First-principles data

[rev-vdW-DF2] CH3C(C)CHC adsorbed on Ru(0001): d(C_ads–Ru_surf), shortest = 2.01 Å, longest C-C bond length in the adsorbate = 1.50 Å, length of the C–H bond in the adsorbed state = 1.10 Å